1. atomistic model 3 of SiO$_{2}$ on the (001) surface of silicon, O atom (bonded to 2 Si at 1.61 to 1.68 Å with an angle of 131°; 3.1 Å from the defect's centre; 1.5 Å into the amorphous SiO2 from the interface) at a Si dangling bond (backed by three Si, a centre of the Pb family) (charge -1; 0.7 Å into the Si from the interface) in a stack: HSE06 hybrid DFT (remark: one small model of the interface) intrinsic-atomic-orbital (IAO) charge of O (ground state) -0.92 e
2. interface model of orthorhombic HfO$_{2}$(100) on a-Al$_{2}$O$_{3}$, O atom (bonded to 4 Hf at 2.10 to 2.27 Å; 5.4 Å into the orthorhombic HfO2 from the interface) in a stack: HSE06 hybrid DFT (remark: one small model of the interface) intrinsic-atomic-orbital (IAO) charge of O (ground state) -0.78 e
3. amorphous ZrO2 on amorphous Al2O3, O atom (bonded to 4 Zr at 2.02 to 2.82 Å; 5.7 Å into the amorphous ZrO2 from the interface) in a stack: HSE06 hybrid DFT (remark: one small model of the interface) intrinsic-atomic-orbital (IAO) charge of O (ground state) -0.80 e
4. HfO$_{2}$-on-SiO$_{2}$ dielectric stack on the (001) surface of silicon, O atom (bonded to 2 Si at 1.60 to 1.70 Å with an angle of 152°; 2.3 Å from the defect's centre; 1.0 Å into the amorphous SiO2 from the Si/SiO2 interface at the channel's upper face) at interstitial H (charge -1; 0.9 Å into the amorphous SiO2 from the Si/SiO2 interface at the channel's upper face) in a stack: HSE06 hybrid DFT (remark: one small model of the interface) intrinsic-atomic-orbital (IAO) charge of O (ground state) -0.93 e
5. Al2O3 on Al0.25Ga0.75N(0001), O atom (bonded to 3 Al at 1.78 to 1.86 Å; 5.3 Å from the defect's centre; 3.4 Å into the amorphous Al2O3 from the interface at the Ga face (0001) of Al0.25Ga0.75N) at an O vacancy (charge 0; 4.8 Å into the amorphous Al2O3 from the interface at the Ga face (0001) of Al0.25Ga0.75N) in a stack: HSE06 hybrid DFT (remark: one small model of the interface; the glass has partly ordered; atoms move off their sites) intrinsic-atomic-orbital (IAO) charge of O (ground state) -0.89 e
6. Al2O3 on In0.5Ga0.5As(110), O atom (bonded to 2 Al at 1.66 to 1.68 Å with an angle of 137°; 3.0 Å into the amorphous Al2O3 from the interface) in a stack: HSE06 hybrid DFT (remark: one small model of the interface; the alloy is an ordered stand-in) intrinsic-atomic-orbital (IAO) charge of O (ground state) -0.96 e
7. a-Al$_{2}$O$_{3}$-coated ZnO(11-20), O atom (bonded to 2 Al at 1.71 to 1.77 Å with an angle of 135°; 3.0 Å into the amorphous Al2O3 from the interface) in a stack: HSE06 hybrid DFT (remark: one small model of the interface) intrinsic-atomic-orbital (IAO) charge of O (ground state) -0.93 e
8. Al2O3 on Si(001), O atom (bonded to 4 Al at 1.79 to 2.14 Å; 3.9 Å into the amorphous Al2O3 from the interface) in a stack: HSE06 hybrid DFT (remark: one small model of the interface) intrinsic-atomic-orbital (IAO) charge of O (ground state) -0.87 e